First-principles data

When Ru (hexagonal, P63/mmc) is measured, the band gap is 0 eV (a metal, no gap). Within PBEsol, body-centered cubic Ru is found to have a calculated band gap E_g of 0.00 eV.